Nb7Ta2Ti3 (Immm) by DFT-r2SCAN -> titanium 3d density of states at the Fermi energy per eV per titanium atom 1.45, tantalum 5d density of states at the Fermi energy per eV per tantalum atom 1.32, niobium 4d density of states at the Fermi energy per eV per niobium atom 1.14
ZrHg2In (P4/mmm) by DFT-r2SCAN -> plasma frequency 4.62 eV, Fermi-surface rms average of v_F 7.01 ×10⁵ m/s, λ × ρ_0 17.4 ×10⁻¹⁶ Ω m², smallest principal plasma frequency 4.32 eV, maximum plasma frequency 4.76 eV, resistivity–mean free path product along the best axis 16.2 ×10⁻¹⁶ Ω m²
PtCa3Sr (Cm) by DFT-r2SCAN -> ΔE_f -0.5 eV per atom
BaIrO4 (P-1) by DFT-r2SCAN -> elastic constant C45 4.2 GPa, elastic constant C46 -1.5 GPa, elastic constant C56 5.4 GPa
C16H19ClFN (P-1) by r2SCAN+rVV10 shifted to the HSE06 gap -> direct absorption onset at α = 1 μm⁻¹ 5.13 eV, theoretical onset–gap separation (E_onset − E_gap) 0.03 eV, direct absorption onset at α = 10 μm⁻¹ 5.41 eV, α at 589 nm (direct transitions only) 0.00 per μm, photovoltaic efficiency limit of a 0.5 μm film from direct optical transitions 0.0 %
ZnBa2S2F2 (P-4m2) by DFT-r2SCAN -> shortest Zn–S distance 2.43 angstrom, shortest Ba–F distance 2.61 angstrom
Ni3Ca3Ge (Cmcm) by DFT-r2SCAN -> ε_2^inter(0.5 eV) 74, ε_2^inter(0.75 eV) 33, ε_2^inter(1 eV) 24, ε_2^inter(1.25 eV) 22, ε_2^inter(1.5 eV) 21, ε_2^inter(2 eV) 12
Sn5Te6 (R-3m) by r2SCAN+rVV10 -> occupation n_5s per Sn atom 1.8, occupied Sn 5s band centre relative to E_F -6.35 eV, occupation n_5p per Sn atom 2.1, occupation n_5s per Te atom 1.8, occupied Te 5s band centre relative to E_F -11.27 eV, occupation n_5p per Te atom 4.2
RuMg2Li3O6 (C2/m) by DFT-r2SCAN -> formation energy relative to the convex hull 0.0 meV atom⁻¹, cohesion energy 4.82 eV per atom, ρ 4.04 g cm⁻³
MoPd6Sn (P4/mmm) by DFT-r2SCAN -> plasma frequency 3.52 eV, Fermi-surface rms average of v_F 3.71 ×10⁵ m/s, λ × ρ_0 16.2 ×10⁻¹⁶ Ω m², smallest principal plasma frequency 3.38 eV, maximum plasma frequency 3.60 eV, resistivity–mean free path product along the best axis 15.3 ×10⁻¹⁶ Ω m²
Al4OsAcSi2 (P4/mmm) by DFT-r2SCAN -> volume per atom 19 Å³/atom
X1-lanthanum monosilicate by DFT-r2SCAN -> occupation n_5d per La atom 1.1, band center ε_5d − E_VBM of occupied La states -2.11 eV, occupation n_4f per La atom 0.2, band center ε_4f − E_VBM of occupied La states -1.06 eV, occupation n_3p per Si atom 0.8, band center ε_3p − E_VBM of occupied Si states -3.63 eV